Computed values

Calculations on a neutral Sc vacancy in ScGaN2 (R-3m) (28-atom cell, from the pure elements) with BEEF-vdW (remark: doubtful) yield a ΔE_f of 8.05 eV.

With MACE-MPA-0 (machine-learned potential), we obtain for a neutral Ni vacancy in K₂NiBr₅ (#107) (relative to the pure elements, supercell of 32 atoms) (remark: doubtful: it relaxed to a cell whose proportions differ from the given one's by over 8%) a ΔE_f of 1.59 eV.

Calculations on the neutral O interstitial in RuRh₄ (#12) (Rh-rich limit, 30-atom supercell) with DFT (PBEsol) yield a ΔE_f of 1.25 eV.

Calculations on a neutral Hf antisite on the Ge site in HfGe₂SiO₈ (#12) (relative to the pure elements, supercell of 24 atoms) with r2SCAN meta-GGA yield a ΔE_f of -4.93 eV.

Calculations on a neutral Te antisite on the Se site (site 1 of 5) in ordered In₀.₁₂₅Ga₀.₈₇₅Te₀.₃₇₅Se₀.₆₂₅ (#156) (relative to the pure elements, supercell of 48 atoms) with PBEsol+D3(BJ) (remark: doubtful: it includes the strain energy of another functional's geometry) yield a ΔE_f of 0.33 eV.

With DFT-LDA, we obtain for a neutral Sc antisite on the Sb site in Sc₄CoSb (#15) (relative to the pure elements, supercell of 24 atoms) (remark: doubtful: it includes the strain energy of another functional's geometry) a ΔE_f of 3.23 eV.

With DFT-LDA, we obtain for the neutral B interstitial in InSb₄Te₇ (#164) (relative to the pure elements, supercell of 36 atoms) (remark: doubtful: it includes the strain energy of another functional's geometry) a ΔE_f of 1.92 eV.

Calculations on a neutral Ti antisite on the Pt site in TiTcPtAl (#216) (relative to the pure elements, supercell of 32 atoms) with WC (remark: doubtful: it includes the strain energy of another functional's geometry) yield a ΔE_f of 2.01 eV.

With r2SCAN+SOC, we obtain for a neutral Al vacancy (next to 8 Cu) in RuNiCu8Al2 (P3m1) (36-atom cell, from the pure elements) (remark: doubtful) a ΔE_f of 1.49 eV.

Calculations on a neutral Ag vacancy in ordered AgGaS₀.₅Te₁.₅ (#5) (relative to the pure elements, supercell of 32 atoms) with r2SCAN+D3(BJ)-ATM yield a ΔE_f of 0.76 eV.

With PET-MAD-S 1.6 (machine-learned potential), we obtain for a neutral Ca vacancy in CaMg6La (P-6m2) (48-atom cell, from the pure elements) a ΔE_f of 1.48 eV.

With HSE06 hybrid DFT, we obtain for the neutral H interstitial in BiRu₃O₆ (#146) (relative to the pure elements, supercell of 30 atoms) (remark: doubtful: it includes the strain energy of another functional's geometry) a ΔE_f of 0.33 eV.

With DFT (PBEsol), we obtain for a neutral As antisite on the Sb site (site 2 of 2) in Ga₇As₅Sb₂ (#1) (relative to the pure elements, supercell of 28 atoms) a ΔE_f of -0.45 eV.

With r2SCAN+rVV10, we obtain for a neutral Sn antisite on the Ta site in TaSn₂ (#140) (Sn-rich limit, 24-atom supercell) a ΔE_f of 0.73 eV.

With r2SCAN meta-GGA, we obtain for a neutral Sc vacancy (14-fold site) in ordered Sc₄.₅Al₁.₅N (#164) (relative to the pure elements, supercell of 28 atoms) a ΔE_f of 2.56 eV.

Calculations on a neutral Te-on-Cd antisite (next to 1 Se and 3 Te) in Mg2Cd2Se3Te (R3m) (32-atom cell, from the pure elements) with r2SCAN+D3(BJ)-ATM (remark: doubtful: it includes the strain energy of another functional's geometry) yield a ΔE_f of 2.55 eV.